Computed values

At the PBEsol ΔSCF on r2SCAN+rVV10 geometries level, a surface Mg atom (bonded to 5 O, and to F of the adsorbate; 0.1 Å above the adsorbate-free surface's top heavy atom; one of 4 alike) beside intact adsorbed WF6 on clean MgO(100) (0.71 nm⁻² coverage) (remark: its lab check passed, but had no case like this; a bond of the surface opens) shows a magnesium 2p3/2 core-electron binding energy shift (ΔCEBE) from the same level in the substrate of 0.79 eV.